Q: What does diffusion Monte Carlo on cohesion (with LDA's fixed nodes) give for Ba(ClO3)2 (Fdd2, no. 43)?
A: The E_coh (DMC) is 3.00 eV atom⁻¹.

Q: What does r²SCAN give for MgTa3Ru4 intermetallic (Pmmm, no. 47)?
A: The mean atomic volume is 15.4 A^3/atom.

Q: What does r²SCAN give for the niobium nickel hydride NbNiH3 (Cmcm, no. 63)?
A: The mean atomic volume is 7.2 A^3/atom.

Task: estimate the r²SCAN result for a (20-3)-oriented surface of iron germanide Fe13Ge2 (C2/m, no. 12).
Answer: surface energy per unit area 2.27 J m⁻²